r2SCAN on HSE06 geometries gives a substitutional platinum impurity next to an oxygen interstitial defect in diamond cubic Si (charge +1, spin 1/2, about Cs symmetry, nucleus: Si with 4 Si at 2.35 to 2.37 Å, 6.03 Å from the atom with the most spin, mean of 2 alike) (remark: probably depends on the cell's size) a net spin on the atom (in its Voronoi cell) of 0.019 electrons.
HSE06 gives chlorine replacing carbon next to a carbon vacancy in 4H-SiC (4H polytype, charge +2, spin 1/2, on the quasi-cubic site of C and the quasi-cubic site of C, about C1 symmetry, nucleus: Si with 4 C at 1.88 to 1.89 Å, 6.25 Å from the atom with the most spin) a net spin on the atom (in its Voronoi cell) of 0.014 electrons, a net s spin on the atom (in its PAW sphere) of 0.002 electrons, a net p spin on the atom (in its PAW sphere) of 0.006 electrons and a net d spin on the atom (in its PAW sphere) of 0.002 electrons.